compound & symmetry & system & expt. & functional & remark & result \\
\hline
FeCo2Rh & I-4m2 & on the lattice of FeIr2Rh & - & DFT (LDA) & - & density of states within about 0.2 eV of the Fermi level 1.433 states/eV per atom; mean Fermi velocity 2.329 10⁵ m/s; spin polarisation near the Fermi level -40.88 %; largest spin moment on one atom 2.771 μB; magnetocrystalline anisotropy (positive for an easy axis) 0.045 meV/atom; magnetocrystalline anisotropy per volume (positive for an easy axis) 0.557 MJ/m³ \\
TiAg$_2$Al & P4/mmm & on the lattice of TiCu2Al & - & HISS & without LO-TO splitting & highest zone-center phonon frequency 351 cm⁻¹ \\
BaCu$_2$O$_2$ & I4$_1$/amd & - & - & optB88-vdW & - & calculated smallest direct gap 1.479 eV \\
FeSi$_5$ & I4/mcm & -2% biaxial strain in the (001) plane & - & DFT-r2SCAN & - & volume 12.5 Å³ per atom \\
LiZrCoSi & F-43m & - & - & RPA@r2SCAN & doubtful: it includes the strain energy of another functional's geometry & formation energy -0.55 eV per atom \\
AgAuGa$_2$Te$_8$ & P-1 & - & - & r2SCAN+SOC & - & density of states within about 0.4 eV of the Fermi level 0.417 states/eV per atom \\
alpha-Sn & - & - & - & HSE12s & - & density of states within about 0.2 eV of the Fermi level 0.010 states/eV per atom \\
Pb$_2$AlNbO$_6$ & Fm-3m & - & - & DFT-r2SCAN & - & hole mass (harmonic mean over directions) 0.454 m_e; shear modulus (Hill average) 99.56 GPa; Young's modulus (Hill average) 254.2 GPa; elastic constant C11 294.7 GPa; elastic constant C12 137.1 GPa \\
TiHf3S6Se2 & R-3m & - & - & PET-OMAD-S (machine-learned potential) & - & formation energy -1.45 eV per atom \\
ZnCl$_2$ & - & nanosheet & - & DFT-PBEsol & - & lowest optical phonon at the zone centre (negative if imaginary) 125.5 cm⁻¹ \\
Ag$_7$Au & C2/m & - & - & DFT-r2SCAN & - & mean distance from the Au site to its 12 nearest neighbours 2.906 Å \\
La$_2$NiGa$_{10}$ & I4/mmm & +3% biaxial strain in the (100) plane & - & DFT-r2SCAN & doubtful & energy relative to the unstrained cell 11.22 meV/atom \\
Mn$_4$FeIr$_3$ & I4/mmm & - & - & DFT (LDA) & - & volume 12.4 Å³ per atom \\
C$_2$H$_6$Br$_5$SeTa & Cmc2$_1$ & - & - & rVV10 & - & volume 19.6 Å³ per atom \\
Mg$_2$Pb$_5$S$_5$Se$_2$ & Cm & - & - & DFT-r2SCAN & - & formation energy -0.90 eV per atom \\
MnPd$_2$ & Cmcm & - & MnPd2 (orthorhombic, Pnma): ordered moment 4 μB (powder, for Mn, sample with 32 at% Mn, neutron diffraction) & DFT-HSE06 & not the ground state & density of states within about 0.2 eV of the Fermi level 0.296 states/eV per atom; spin polarisation near the Fermi level -17.02 %; largest spin moment on one atom 4.467 μB \\
Ta3V2Al6 & Cmmm & - & - & DFT-PBEsol & - & volume 15.5 Å³ per atom \\
Pb2ZnSSe2 & Cmc21 & - & - & DFT-r2SCAN & - & density 6.677 g/cm³; mean distance to the nearest neighbour 2.524 Å; lattice constant a 16.76 Å; lattice constant b 6.338 Å; lattice constant c 6.271 Å; mean distance from the Pb site to its 4 nearest neighbours 2.986 Å \\
La$_2$NiVO$_6$ & R-3 & at 4.5 GPa & - & DFT-r2SCAN & - & volume 11.5 Å³ per atom \\
LaCoGe & P4/nmm & spins ferromagnetic & - & DFT-r2SCAN & doubtful: it relaxed to a cell whose proportions differ from the given one's by over 8% & formation energy -0.60 eV per atom \\
ordered In$_{0.5}$Ga$_{0.5}$Te$_{0.5}$S$_{0.5}$ & R3m & Cm order with 100% unlike pairs & - & TASK & - & mean electron effective mass 0.24 electron masses \\
NbCo$_4$Al$_5$ & P4/mmm & - & - & PET-OMat-S (machine-learned potential) & - & lowest optical phonon at the zone centre (negative if imaginary) 95.81 cm⁻¹ \\
TaCr$_8$ & I4/mmm & - & - & AM05 & - & calculated band gap 0.00 eV \\
Mn & P6$_3$/mmc & at 10 GPa & - & MS2 & - & density of states within about 0.2 eV of the Fermi level 1.141 states/eV per atom \\
LaCuZnGe$_2$ & I-4m2 & - & - & DFT-PBEsol & - & density of states within about 0.2 eV of the Fermi level 0.428 states/eV per atom \\
CuCdGaS$_3$ & Cm & - & - & SevenNet-0 (machine-learned potential) & - & volume 21.3 Å³ per atom \\
BeCu2SiTeSe3 & P1 & - & - & DFT-r2SCAN & - & mean electron effective mass 0.29 electron masses \\
Ru2Al3 & I4/mmm & +0.75% uniaxial strain along [100] & - & DFT (LDA) & doubtful: the average over energy may be far from the value at the Fermi level itself, and can even change the other way & density of states within about 0.2 eV of the Fermi level 0.260 states/eV per atom \\
Pb$_6$S$_2$SeTe$_3$ & C2/m & - & - & DFT-r2SCAN & - & volume 31.0 Å³ per atom \\
Ag$_2$AuCu$_5$ & Imma & - & - & MACE-MPA-0 (machine-learned potential) & - & bulk modulus 117 GPa \\
Ag2S & Cmcm & - & Ag2S (P21/c): band gap 0.9 eV (300 K) & PBEsol+D3(BJ) & - & calculated band gap 1.09 eV \\
Ba4CaO5 & I4/m & on the lattice of Sr4CaO5 & - & DFT-r2SCAN & - & elastic constant C33 178.6 GPa; elastic constant C44 30.27 GPa; Poisson's ratio (Hill average) 0.333; longitudinal speed of sound in a polycrystal 5.329 km/s; transverse speed of sound in a polycrystal 2.669 km/s; elastic Debye temperature 349.4 K \\